| Compound | Case | Functional | Remark | Result |
|---|---|---|---|---|
| amorphous ternary oxide containing indium and gallium in a mole ratio of 3 to 1 | O atom (bonded to 3 In at 1.99 to 2.17 Å), quenched sample no. 4, free of defects | r²SCAN with semicore states | such values missed their lab check; a learned potential made the glass | ¹⁷O quadrupolar coupling constant C_Q 5.51 MHz |
| amorphous In-Ga-Zn oxide (In:Ga:Zn = 4:2:3) | O atom (bonded to 1 In, 1 Ga and 2 Zn; 3.88 Å from the defect) at an O vacancy holding two H (charge 0; as two H on metals; the missing O was bonded to 3 In; nearest metals In at 2.0 Å, In at 2.2 Å, In at 2.3 Å, Ga at 3.0 Å and Zn at 3.1 Å) | HSE06 on r²SCAN geometries | such values missed their lab check; a learned potential made the glass | ¹⁷O quadrupolar coupling constant C_Q 3.99 MHz |
| amorphous InGaZnO4 with a low mass density of 4.75 g cm⁻³ | O atom (bonded to 1 Ga and 2 Zn; to 1 In, 1 Ga and 1 Zn without the defect; 2.50 Å from the defect) at interstitial H (charge -1; as a hydroxyl; nearest metals Zn at 2.4 Å, In at 2.6 Å, In at 2.6 Å, In at 2.9 Å and Zn at 3.2 Å) | LAK on r²SCAN geometries | such values missed their lab check; a learned potential made the glass; it may ionize in a larger cell; metals trap two of the electrons, and in HSE06 such forms are almost never as stable as charge +1 | ¹⁷O quadrupolar coupling constant C_Q 3.95 MHz |
| amorphous ternary oxide containing indium and zinc in a mole ratio of 1 to 1 | O atom (bonded to 3 In and 1 Zn; 3.52 Å from the defect) at an O vacancy (charge +2; the missing O was bonded to 4 In; nearest metals In at 2.1 Å, In at 2.3 Å, In at 2.6 Å, In at 2.7 Å and Zn at 3.0 Å) | r²SCAN | such values missed their lab check; a learned potential made the glass; includes a lasting rearrangement of the glass | ¹⁷O quadrupolar coupling constant C_Q -2.40 MHz; electric field gradient asymmetry parameter 0.18 |
| amorphous InGaZnO_x (In/Ga/Zn molar ratio 3/1/1) | O atom (bonded to 2 In and 1 Zn at 1.91 to 2.11 Å), quenched sample no. 4, free of defects | LAK on r²SCAN geometries | such values missed their lab check; a learned potential made the glass | ¹⁷O quadrupolar coupling constant C_Q 3.86 MHz |
| amorphous In-Ga-Zn oxide (In:Ga:Zn = 3:1:2) | O atom (bonded to 2 In and 2 Zn; 3.42 Å from the defect) at an O vacancy holding one H (charge +1; as H on metal; the missing O was bonded to 4 In; nearest metals In at 2.0 Å, In at 2.3 Å, In at 2.4 Å, In at 2.4 Å and In at 3.4 Å) | LAK on r²SCAN geometries | such values missed their lab check; a learned potential made the glass; the structure isn't a minimum in HSE06; includes a lasting rearrangement of the glass | ¹⁷O quadrupolar coupling constant C_Q 2.25 MHz |
| amorphous InGaZnO_x (In/Ga/Zn molar ratio 4/1/1) | O atom (bonded to 4 In; 3.02 Å from the defect) at an O vacancy holding two H (charge +2; as one H on metal and a hydroxyl; the missing O was bonded to 4 In; nearest metals In at 2.1 Å, In at 2.2 Å, In at 2.3 Å, In at 2.7 Å and In at 3.6 Å) | HSE06 on r²SCAN geometries | such values missed their lab check; a learned potential made the glass; includes a lasting rearrangement of the glass | ¹⁷O quadrupolar coupling constant C_Q 1.04 MHz |
| non-crystalline Ga2O3 | O atom (bonded to 3 Ga at 1.86 to 1.91 Å), quenched sample no. 1, free of defects | LAK on r²SCAN geometries | such values missed their lab check; a learned potential made the glass | ¹⁷O quadrupolar coupling constant C_Q 4.19 MHz |